According to r²SCAN ΔSCF, a Ga atom (neighbours O at 1.83, 1.85 and 1.86 Å; H at 1.69 Å; nearest metal In at 2.97 Å; 1.69 Å from the defect) at an O vacancy holding two H (charge +2; as one H on metal and a hydroxyl; the missing O was bonded to 2 In, 1 Ga and 1 Zn; nearest metals Ga at 1.9 Å, In at 2.2 Å, In at 2.6 Å, Zn at 2.6 Å and Zn at 3.5 Å) in a-InGaZnO4 (low density, 4.75 g/cc) (remark: not checked against measurements; a learned potential made the glass; without the cell's charged background, about 0.2 eV higher per unit of positive charge) has a Ga 2p core-level binding energy shift relative to the Ga average in the defect-free film of 0.45 eV.

At the r²SCAN ΔSCF level, a Ga atom (neighbours O at 1.86, 1.89, 1.89, 1.97 and 2.04 Å; nearest metal Ga at 2.93 Å; 2.09 Å from the defect) at an O vacancy (charge +2; the missing O was bonded to 3 Ga; nearest metals Ga at 2.1 Å, Ga at 2.1 Å, Ga at 2.3 Å, Ga at 2.7 Å and Ga at 3.1 Å) in amorphous Ga2O3 (remark: not checked against measurements; a learned potential made the glass; without the cell's charged background, about 0.2 eV higher per unit of positive charge) shows a Ga 2p core-level binding energy shift relative to the Ga average in the defect-free film of 0.29 eV.